Simulation summary

crystal & space group & system & theory & remark & magnetic moment per atom [μB per atom] \\
\hline
U2PtC2 & I4/mmm, No. 139 & - & r²SCAN & - & 0.65 \\
UMo4Al8 & I4/mmm, No. 139 & - & r²SCAN & doubtful: the cell isn't fully relaxed & 0.19 \\
Li3NpO4 & Fmmm, No. 69 & - & PBEsol+SOC & - & 0.21 \\
EuCoGe3 & I4mm & - & GGA-PBEsol & - & 1.34 \\
CrCuPd6 & P4/mmm, No. 123 & - & HSE & not the ground state & 0.27 \\
TiNbCo4 & Pmma & - & GGA-PBEsol & - & 0.15 \\
BaMn2Si2 & I4/mmm, No. 139 & - & GGA-PBEsol & - & 0.00 \\
Eu2AuGe & Fm-3m, No. 225 & +1.5% [001]/[110] shear strain & LDA (VWN) & - & 3.37 \\
FeCo2Pd & P3m1 & - & PBEsol+SOC & - & 1.58 \\
CoFeAl & I4mm & - & LDA (VWN) & - & 1.00 \\
HgMnSSe & Cm, No. 8 & keeping the HgZnSSe lattice & N12 & - & 1.25 \\
infinite-layer GdNiO2 & - & - & HISS & - & 2.00 \\